Calculations on RuNi2Al2Ge [I4/mmm, #139] with DFT (PBEsol) yield a D(E) averaged from about 0.4 eV below to about 0.4 eV above EF of 0.446 states/eV per atom, a Hill shear modulus of 67.89 GPa, an E_Hill of 181.8 GPa, an ω_max(Γ) of the simulation cell of 368.2 1/cm, a Poisson's ratio from the Hill-averaged bulk and shear moduli of 0.339 and a speed of sound (longitudinal, polycrystalline) of 5.997 km s⁻¹.
With HISS, we obtain for Ir6Zn3ZrAl2 [Immm, #71] a D(E) averaged from about 0.4 eV below to about 0.4 eV above EF of 0.157 states/eV per atom and a mixing enthalpy with respect to Fm-3m Ir2ZnAl and Fm-3m Ir2ZnZr of 3.772 meV per atom.
Calculations on AuPSe2 [P1, #1] with HSE06+D3(BJ) yield a D(E) averaged from about 0.4 eV below to about 0.4 eV above EF of 0.088 states/eV per atom.
With r2SCAN+SOC, we obtain for SrAgF4 [I4/mcm] a D(E) averaged from about 0.4 eV below to about 0.4 eV above EF of 0.453 states/eV per atom.
With r2SCAN meta-GGA, we obtain for ordered Ta5Mo0.5W0.5 [C2/m, #12] (biaxial ε∥ = +0.75%, (001) plane) a D(E) averaged from about 0.4 eV below to about 0.4 eV above EF of 1.098 states/eV per atom, a total energy per atom referenced to zero strain of 1.782 meV per atom and a mean in-plane stress (negative in compression) of 1.956 GPa.
Calculations on Ni6In5Sn [R32, #155] with AM05 yield a D(E) averaged from about 0.4 eV below to about 0.4 eV above EF of 0.546 states/eV per atom.
With HSE06 hybrid DFT, we obtain for Sc2ZrN2 [Immm, #71] a D(E) averaged from about 0.4 eV below to about 0.4 eV above EF of 0.383 states/eV per atom.
With HSE06 hybrid DFT, we obtain for ordered Sr0.5Ca0.5YAu2Zn2 [C2/m, #12] (biaxially strained by +2.4% in the (001) plane, cell otherwise fixed) (remark: doubtful: the average over energy may be far from the value at the Fermi level itself, and can even change the other way) a D(E) averaged from about 0.4 eV below to about 0.4 eV above EF of 0.535 states/eV per atom.
With HSE06 hybrid DFT, we obtain for Ba2CoIr3As4 [C222, #21] a D(E) averaged from about 0.4 eV below to about 0.4 eV above EF of 0.365 states/eV per atom, a spin polarisation of the electronic states near the Fermi level of 10.61 %, a largest local spin magnetic moment μ_spin of 1.620 μ_B and a mixing enthalpy with respect to I4/mmm BaIr2As2 and I4/mmm BaCo2As2 of -43.28 meV per atom.
With DFT-LDA, we obtain for PtSeTe [P21/m, #11] a D(E) averaged from about 0.4 eV below to about 0.4 eV above EF of 0.368 states/eV per atom.
Calculations on Ge4As7N [R3, #146] with HSEsol yield a D(E) averaged from about 0.4 eV below to about 0.4 eV above EF of 0.258 states/eV per atom.
Calculations on CaMgRh2O2 [Fmmm, #69] with AM05 yield a D(E) averaged from about 0.4 eV below to about 0.4 eV above EF of 0.694 states/eV per atom.
Calculations on TaNb2Si3C6 [P3m1] (on the lattice of TaTi2Si3C6) with DFT (PBEsol) yield a D(E) averaged from about 0.4 eV below to about 0.4 eV above EF of 0.298 states/eV per atom.
Calculations on PtIn2 [Fm-3m, #225] with r2SCAN meta-GGA (remark: doubtful) yield a D(E) averaged from about 0.4 eV below to about 0.4 eV above EF of 0.328 states/eV per atom.
With vdW-DF3-opt2, we obtain for Ir3Ge [I4/mcm, #140] a D(E) averaged from about 0.4 eV below to about 0.4 eV above EF of 0.651 states/eV per atom.
With AM05, we obtain for ordered Ba1.5Sr0.5Pd2Ag [C2, #5] a D(E) averaged from about 0.4 eV below to about 0.4 eV above EF of 0.436 states/eV per atom and a mixing enthalpy with respect to Immm Sr2Pd2Ag and Immm Ba2Pd2Ag of 3.102 meV per atom.
With r2SCAN+SOC, we obtain for ordered ZrAgAl0.75Ga0.25 [Imm2, #44] a D(E) averaged from about 0.4 eV below to about 0.4 eV above EF of 0.597 states/eV per atom.
With DFT-LDA, we obtain for In3Pt2 [C2/m] a D(E) averaged from about 0.4 eV below to about 0.4 eV above EF of 0.249 states/eV per atom.
With DFT (PBEsol), we obtain for ordered MgAuAl0.75Ga0.25 [P-43m, #215] a D(E) averaged from about 0.4 eV below to about 0.4 eV above EF of 0.382 states/eV per atom, an ω_max(Γ) of the simulation cell of 285.1 1/cm and a mixing enthalpy with respect to F-43m MgAuGa and F-43m MgAuAl of -1.130 meV per atom.
Calculations on HfZr2VN2 [Amm2, #38] with r2SCAN meta-GGA yield a D(E) averaged from about 0.4 eV below to about 0.4 eV above EF of 0.541 states/eV per atom and an ω_max(Γ) of the simulation cell of 551.3 1/cm.
With HSE06 hybrid DFT, we obtain for MnAl2 [P4/mmm, #123] a D(E) averaged from about 0.4 eV below to about 0.4 eV above EF of 0.345 states/eV per atom, a spin polarisation of the electronic states near the Fermi level of -17.29 % and a largest local spin magnetic moment μ_spin of 3.587 μ_B.
With revTPSS, we obtain for Nb5W [Cmmm] a D(E) averaged from about 0.4 eV below to about 0.4 eV above EF of 1.221 states/eV per atom.
With TM, we obtain for ordered Zr0.5Ti0.5Si [Pmc21, #26] a D(E) averaged from about 0.4 eV below to about 0.4 eV above EF of 0.368 states/eV per atom.
Calculations on MnAg3S4 [I-42m] with DFT-LDA yield a D(E) averaged from about 0.4 eV below to about 0.4 eV above EF of 0.445 states/eV per atom, a spin polarisation of the electronic states near the Fermi level of 31.50 % and a largest local spin magnetic moment μ_spin of 1.721 μ_B.
Calculations on ordered Ba2Sb0.75As0.25 [Amm2, #38] with rVV10 yield a D(E) averaged from about 0.4 eV below to about 0.4 eV above EF of 0.698 states/eV per atom.
Calculations on HfZr4WN6 [P3m1] with r2SCAN+SOC yield a D(E) averaged from about 0.4 eV below to about 0.4 eV above EF of 0.339 states/eV per atom.
With rev-vdW-DF2, we obtain for ordered Ba0.5Sr0.5In0.25Ga0.75Al [I4mm, #107] a D(E) averaged from about 0.4 eV below to about 0.4 eV above EF of 0.365 states/eV per atom.
With HISS, we obtain for Ir2PbGe [P-6m2, #187] (remark: doubtful) a D(E) averaged from about 0.4 eV below to about 0.4 eV above EF of 0.320 states/eV per atom.
With DFT-LDA, we obtain for HfNiSi4 [C2/m, #12] a D(E) averaged from about 0.4 eV below to about 0.4 eV above EF of 0.344 states/eV per atom.
With DFT (PBEsol), we obtain for ZrCo2In [Immm, #71] a D(E) averaged from about 0.4 eV below to about 0.4 eV above EF of 0.628 states/eV per atom, a spin polarisation of the electronic states near the Fermi level of 27.14 %, an ω_max(Γ) of the simulation cell of 232.2 1/cm and a largest local spin magnetic moment μ_spin of 0.614 μ_B.
With HISS, we obtain for ordered Ba0.5Sr0.5Mg2InGa [Amm2, #38] a D(E) averaged from about 0.4 eV below to about 0.4 eV above EF of 0.433 states/eV per atom and an ω_max(Γ) of the simulation cell of 230.5 1/cm.
Calculations on ordered TaGe0.25Si1.75 [P4mm, #99] with HSE06 hybrid DFT yield a D(E) averaged from about 0.4 eV below to about 0.4 eV above EF of 0.230 states/eV per atom.